At the DFT-PBEsol level, Ag₂Sr₂SeTeF₂ in Cmm2, no. 35 (remark: doubtful) shows a mean electronic dielectric constant ε∞ of 6.309 and a n∞ (orientational average) of 2.512.
According to DFT-PBEsol, MgGa₂Se₄ (magnesium gallium selenide) in P4̄2m, no. 111 (remark: doubtful) has a mean electronic dielectric constant ε∞ of 6.998 and a n∞ (orientational average) of 2.645.
According to HLE16, Cs₂UO₂Cl₄ (cesium uranyl chloride) in C2/m, no. 12 has a mean electronic dielectric constant ε∞ of 2.619 and a n∞ (orientational average) of 1.619. Experimentally, it has a refractive index of 1.608 (at 589 nm, least principal value).
According to DFT-PBEsol, Na₃SbSe₄ (sodium selenoantimonate) in I4̄3m, no. 217 (same cell size and shape as Na₃SbS₄) (remark: doubtful) has a mean electronic dielectric constant ε∞ of 7.826 and a n∞ (orientational average) of 2.798.